Calculated properties

According to r2SCAN meta-GGA, an O atom (bonded to 2 Ga and 1 Zn; 3.53 Å from the defect) at interstitial H (charge -1; as a hydroxyl; nearest metals Ga at 2.4 Å, Zn at 2.6 Å, Zn at 2.7 Å, Zn at 3.1 Å and Ga at 3.2 Å) in amorphous Ga-Zn oxide (Ga:Zn = 2:1) (remark: such values missed their lab check; a learned potential made the glass; metals trap two of the electrons) has an electric quadrupole coupling constant C_Q of the O-17 nucleus of 6.03 MHz and a quadrupolar asymmetry of 0.38.
At the r2SCAN meta-GGA level, an O atom (bonded to 4 Zn; 2.95 Å from the defect) at an O vacancy (charge +2; the missing O was bonded to 4 Zn; nearest metals Zn at 2.0 Å, Zn at 2.2 Å, Zn at 2.6 Å, Zn at 2.9 Å and Zn at 3.3 Å) in a-Ga-Zn-O (cation ratio Ga:Zn = 1:5) (remark: such values missed their lab check; a learned potential made the glass) shows an electric quadrupole coupling constant C_Q of the O-17 nucleus of -2.88 MHz and a quadrupolar asymmetry of 0.85.